KNbF6 (Fm-3m) by DFT-PBEsol → formation energy -3.18 eV/atom
tetragonal rubidium iridium boride (RbIr$_2$B$_2$) (I4/mmm, No. 139) by r2SCAN+rVV10 → shear modulus 44 GPa, tensile modulus 111 GPa